With DFT-LDA, we obtain for NbNi2Ti3 in P4/mmm, #123 a density of states within about 0.2 eV of the Fermi level of 1.261 states/eV per atom.

With HSE06 hybrid DFT, we obtain for Ag2CdGa2Mg3S8 in P1, #1 (at 8 GPa) a theoretical band gap of 3.47 eV.

Calculations on ilmenite-type GeO3Zn in R-3, #148 (+4.5% shear strain between [1-100] and [0001]) with DFT-LDA (remark: doubtful) yield a hole mass (harmonic mean over directions) of 2.300 m_e.

With r2SCAN+SOC, we obtain for Hf3B2 in P4/mbm a volume of 14.5 Å³/atom.

With r2SCAN meta-GGA, we obtain for Ba2IrAu in R3m (-1.2% biaxial strain in the (0001) plane) a strain normal to the (0001) plane of 0.529 %.

With MACE-MPA-0 (machine-learned potential), we obtain for CoInSc3 in P63/mmc, #194 (-2.4% uniaxial strain along [1-100]) an energy relative to the unstrained cell of 3.140 meV/atom and a uniaxial stress, positive in tension of -2.066 GPa.

Calculations on Co5Ir2Ni3 in P3m1, #156 with PET-OMat-S (machine-learned potential) yield a formation energy of 0.05 eV/atom.

With mBEEF, we obtain for Al3W in I4/mmm, #139 a density of states within about 0.2 eV of the Fermi level of 0.676 states/eV per atom and a mean Fermi velocity of 3.831 10⁵ m/s.

Calculations on HfSnTe4 in C2/m, #12 with rev-vdW-DF2 yield a volume of 32.2 Å³/atom.

Calculations on Sb3Sc4Se in Pmm2, #25 with PET-OMat-S (machine-learned potential) (remark: without LO-TO splitting) yield a highest zone-center phonon of 270 cm-1.

Calculations on CdMgS2 in P3m1, #156 (on the lattice of MgZnS2) with PET-MAD-S 1.6 (machine-learned potential) yield a lowest optical phonon at the zone centre (negative if imaginary) of 36.57 cm⁻¹.

Calculations on MoTa4Ti in F-43m, #216 with GGA-PBEsol yield a density of states within about 0.2 eV of the Fermi level of 1.267 states/eV per atom, a shear modulus (Hill average) of 54.96 GPa, a Young's modulus (Hill average) of 150.2 GPa, an elastic constant C11 of 259.1 GPa, an elastic constant C12 of 152.6 GPa and an elastic constant C44 of 56.13 GPa.

With optB88-vdW, we obtain for Cl6NiPb in R-3, #148 (remark: without LO-TO splitting) a highest zone-center phonon of 319 cm-1.

With r2SCAN meta-GGA, we obtain for In2Ti5 in C2/m, #12 (-1% uniaxial strain along [001]) a lattice constant a of 9.832 Å, a lattice constant b of 3.930 Å, a lattice constant c of 6.614 Å, a density of 6.127 g/cm³, a mean distance to the nearest neighbour of 2.839 Å and a shortest distance from Ti to its first shell of neighbours of 2.820 Å.

Calculations on Ag3Ga2 in C2/m with GGA-PBEsol yield a formation energy of 0.07 eV/atom.

Calculations on As4MgS8 in P-1, #2 with HLE17 yield a theoretical band gap of 0.00 eV.

With r2SCAN meta-GGA, we obtain for C4Ge2Si3Sn3 in Cm, #8 (-0.8% biaxial strain in the (001) plane) a lattice constant a of 6.139 Å, a lattice constant b of 10.62 Å, a lattice constant c of 6.322 Å, a density of 5.380 g/cm³, a mean distance to the nearest neighbour of 2.051 Å and a shortest distance from C to its first shell of neighbours of 1.825 Å.

With r2SCAN meta-GGA, we obtain for HfK2Li2S4 in C2/m, #12 (on the lattice of K2Li2HfSe4) (remark: doubtful) an electron effective mass of 0.64 m_e.

Calculations on AgIr3V2 in P4/mmm, #123 with GGA-PBEsol yield a volume of 14.2 Å³/atom.

With EAM (force field), we obtain for Co6PdNi5 in Immm a bulk modulus of 176 GPa.

Calculations on Ag2Fe2TiSe6 in P-31m with GGA-PBEsol yield a density of states within about 0.4 eV of the Fermi level of 0.599 states/eV per atom, a spin polarisation near the Fermi level of -47.23 % and a largest spin moment on one atom of 0.781 μB.

Calculations on C2GeSi2Sn in I-4m2, #119 with GGA-PBEsol yield a lattice constant a of 3.473 Å, a lattice constant c of 15.22 Å, a density of 4.911 g/cm³ and a mean distance to the nearest neighbour of 2.072 Å.

With GGA-PBEsol, we obtain for NbCrPt6 in P4/mmm a volume of 15.0 Å³/atom.

Calculations on Cd3S3SeZn in P4/mmm, #123 with r2SCAN meta-GGA yield a density of states within about 0.2 eV of the Fermi level of 0.148 states/eV per atom.

With HISS, we obtain for Co2Ge3Ti3W in Amm2, #38 a volume of 13.9 Å³/atom.

With r2SCAN meta-GGA, we obtain for Au12Bi3Sb in Fmm2, #42 (on the lattice of Au12Sn3Sb) a density of states within about 0.4 eV of the Fermi level of 0.327 states/eV per atom.

Calculations on Ga3Al4P6As in R3m (+2.4% biaxial strain in the (0001) plane) with r2SCAN meta-GGA yield a theoretical band gap of 1.61 eV.

Calculations on Ag2Bi2O2SSe in P4mm, #99 with SevenNet-l3i5+D3(BJ) (machine-learned potential) yield a lowest optical phonon at the zone centre (negative if imaginary) of 28.10 cm⁻¹.

With r2SCAN meta-GGA, we obtain for Co3Pd5 in P4/mmm, #123 a density of states within about 0.2 eV of the Fermi level of 0.784 states/eV per atom, a spin polarisation near the Fermi level of -64.14 % and a largest spin moment on one atom of 2.231 μB.

Calculations on HKP in P1, #1 (-3% uniaxial strain along [100]) with r2SCAN meta-GGA (remark: doubtful: it relaxed to a cell whose proportions differ from the given one's by over 8%) yield an electron effective mass of 0.51 m_e.

Calculations on Ag2Cs3I in P4/mmm, #123 with vdW-DF2 yield a theoretical smallest direct gap of 1.366 eV.

Calculations on Ca2MgNi4Sn3 in P-4m2 with GGA-PBEsol yield a formation energy of -0.39 eV/atom.